Simulation summary

Task: estimate the HSE06-D3(BJ) on r²SCAN+rVV10 geometries result for a bilayer of MoSiGeN4 (N-Ge-N-Mo-N-Si-N from the bottom) on MoSi2N4 midway between AbBcBbA BaAcAaB and AbBcBbA CbBaBbC stacking (sites lettered from the bottom, anions in capitals, strained to a common lattice) (remark: not checked against measurements).
Answer: electrostatic potential difference (vacuum above minus vacuum below) 600.1 mV

Task: estimate the optB86b-vdW result for a parallel bilayer of CdCl2 on ZrSe2 in AbC AbC stacking (sites lettered from the bottom, anions in capitals, strained to a common lattice) (remark: not checked against measurements).
Answer: electrostatic potential difference (vacuum above minus vacuum below) 66.0 mV, ω_shear (rigid layers) 16.4 1/cm and layer-breathing phonon frequency with the layers treated as rigid 31.4 1/cm

Q: What does HSE06-D3(BJ) on r²SCAN+rVV10 geometries give for a bilayer of boron phosphide on WSSe (S-W-Se from the bottom) midway between AbA Ba and AbA Cb stacking (sites lettered from the bottom, anions in capitals, strained to a common lattice) (remark: not checked against measurements)?
A: The electrostatic potential difference (vacuum above minus vacuum below) is 827.9 mV.

Q: What does HSE06-D3(BJ) on r²SCAN+rVV10 geometries give for PtSSe(Se-Pt-S)/PtSe₂, halfway between AbC AcB and AbC BaC, PtSSe on top and its atoms listed from the bottom (sites lettered from the bottom, anions in capitals, strained to a common lattice) (remark: not checked against measurements)?
A: The electrostatic potential difference (vacuum above minus vacuum below) is -749.8 mV.

Q: What does HSE06-D3(BJ) on r²SCAN+rVV10 geometries give for a vdW heterobilayer (top layer CdCl₂, bottom layer HfSe₂, 0° twist, AbC BcA stacking) (sites lettered from the bottom, anions in capitals, strained to a common lattice) (remark: not checked against measurements)?
A: The electrostatic potential difference (vacuum above minus vacuum below) is 20.4 mV.

Q: What does rev-vdW-DF2 give for a bilayer of H-MoSeTe (Se-Mo-Te from the bottom) in AbA AcA stacking (sites lettered from the bottom, anions in capitals) (remark: not checked against measurements)?
A: The electrostatic potential difference (vacuum above minus vacuum below) is 1312.0 mV.

Task: estimate the optB86b-vdW result for the AbbA BaC-stacked SnSSe/GaSe heterobilayer with SnSSe on top, ordered S-Sn-Se from the bottom (sites lettered from the bottom, anions in capitals, strained to a common lattice) (remark: not checked against measurements).
Answer: electrostatic potential difference (vacuum above minus vacuum below) 184.1 mV, ω_shear (rigid layers) 15.0 1/cm and layer-breathing phonon frequency with the layers treated as rigid 28.0 1/cm

Task: estimate the rev-vdW-DF2 result for a bilayer of α-In2Se3-type In2Te3 (fourfold side down) in AbBcA BaAcB stacking (sites lettered from the bottom, anions in capitals) (remark: not checked against measurements; rough, as the gap is nearly or fully closed; a layer's own planes slip at some shifts, so it may keep its form only by symmetry).
Answer: electrostatic potential difference (vacuum above minus vacuum below) -1356.0 mV, ω_shear (rigid layers) 11.2 1/cm and layer-breathing phonon frequency with the layers treated as rigid 18.6 1/cm